Computed values

Q: What does SevenNet-0 (machine-learned potential) give for PbGeSi16C2 [Cm] (remark: doubtful: the cells may differ in a second way, such as a distortion that only some of them made, so their differences needn't come from the stated change)?
A: The mean atomic volume is 19.5 A^3/atom.

Q: What does MACE-MPA-0 (machine-learned potential) give for a (11-20)-oriented surface of layered LiRhO2 [R-3m] (7.6 Å thick film)?
A: The γ_surf is 1.51 J/m2.

Task: estimate the HSE06 hybrid DFT result for a (100)-oriented surface of triclinic Pb2Sn2S3Te [P-1] (6.9 Å thick film) (remark: doubtful: the cells may differ in a second way, such as a distortion that only some of them made, so their differences needn't come from the stated change).
Answer: CBM depth below vacuum 4.67 eV

Q: What does DFT (PBEsol) give for ruthenium substituting for titanium (Ru_Ti) in rock salt titanium(IV) carbide [Fm-3m] (1 out of 16)?
A: The ΔE_sub is 3.32 eV.

Q: What does vdW-DF3-opt1 give for a neutral vacant mercury site (Va_Hg) (next to 3 S and 1 Te) in trigonal Cd2Hg2STe3 [P3m1] (supercell size: 32 atoms, reference: pure elements) (remark: doubtful: it includes the strain energy of another functional's geometry)?
A: The defect formation enthalpy ΔHf is 1.41 eV.

Task: estimate the PBEsol+D3(BJ) result for InAl2NP2 [Imm2].
Answer: mean atomic volume 17.8 A^3/atom

Task: estimate the r2SCAN meta-GGA result for rhombohedral Sc4RhPd2Au [R-3m].
Answer: density of states within about 0.4 eV of the Fermi energy 0.598 states/eV per atom

Q: What does HISS give for the (10-10) surface of IrRh2NiAl4 [R-3m] (3.6 Å film)?
A: The work function is 4.52 eV.

Q: What does HSE06 hybrid DFT give for Ta4Ru2NiPdSn4 [I-4]?
A: The Voigt–Reuss–Hill shear modulus is 79.64 GPa, the E_Hill is 207.7 GPa, the ΔH_mix relative to Ta2RuNiSn2 (I-42d) and Ta2RuPdSn2 (I-42d) is 3.027 meV atom⁻¹, the VRH Poisson's ratio is 0.304, the aggregate compressional wave velocity VP is 4.982 km/s and the polycrystalline shear wave velocity is 2.644 km/s.

Task: estimate the PBEsol+DMFT result for orthorhombic AgCoF4 [Cmmm] (remark: not the ground state; doubtful: the run may have ended in a false, metastable or unconverged electronic or spin state).
Answer: largest long-lived d-shell local moment in the paramagnetic state 2.846 μ_B and largest equal-time local magnetic moment of any d shell 2.875 μ_B

Q: What does HSE06 hybrid DFT give for Ta4AlGe [I422]?
A: The density of states within about 0.4 eV of the Fermi energy is 0.452 states/eV per atom.

Task: estimate the MS1 result for a (100)-oriented surface of monoclinic Sr2In3Bi2 [C2/m] (5.6 Å thick film) (remark: doubtful).
Answer: work function 3.33 eV

Q: What does r2SCAN meta-GGA give for tetragonal HfInN2 [P4/nmm]?
A: The density of states within about 0.4 eV of the Fermi energy is 0.167 states/eV per atom.

Q: What does PET-MAD-S 1.6 (machine-learned potential) give for a neutral lanthanum-on-gallium antisite defect (La_Ga) in hexagonal LaGa3 [P63/mmc] (24-atom simulation cell, Ga-rich chemical potentials)?
A: The defect formation enthalpy ΔHf is 3.32 eV.

Q: What does HSE06 hybrid DFT give for cobalt substituting for iridium (Co_Ir) (9-fold site) in tetragonal Ir5Sn7 [I4mm] (1 out of 15)?
A: The density of states within about 0.4 eV of the Fermi energy is 0.280 states/eV per atom.

Task: estimate the PET-OMat-S+D3(BJ) (machine-learned potential) result for Li3Ta2NbCo3Al3 [Imm2].
Answer: mean atomic volume 12.7 A^3/atom

Q: What does evGW@r²SCAN give for hexagonal BaCaP2 [P-6m2]?
A: The calculated energy band gap is 1.35 eV.

Task: estimate the SCAN+rVV10 result for Mg3Al2SiO8 [Cm].
Answer: electron band mass 0.37 m_0

Q: What does BEEF-vdW give for orthorhombic RuCo3Si8 [Fmmm]?
A: The density of states within about 0.4 eV of the Fermi energy is 0.441 states/eV per atom.

Q: What does vdW-DF-C09 give for antimony substituting for bismuth (Sb_Bi) in tetragonal Pd5ZnBi [P4/mmm] (1 out of 4)?
A: The density of states within about 0.4 eV of the Fermi energy is 0.540 states/eV per atom.

Q: What does HSE06 hybrid DFT give for a (0001)-oriented surface of hexagonal Pd3Cu [P63/mmc] (8.9 Å thick film)?
A: The work function is 5.11 eV.

Task: estimate the DFT (PBEsol) result for a (010)-oriented surface of monoclinic Ti2Te3 [C2/m] (7.5 Å thick film).
Answer: work function 4.35 eV

Task: estimate the DFT (PBEsol) result for a (101)-oriented surface of tetragonal Ta4RhCo [P4/mcc] (3.9 Å thick film).
Answer: γ_surf 2.89 J/m2

Q: What does r2SCAN meta-GGA give for C substituting for N in In3NAsSb [Imm2] (1 in 5)?
A: The density of states within about 0.4 eV of the Fermi energy is 0.199 states/eV per atom.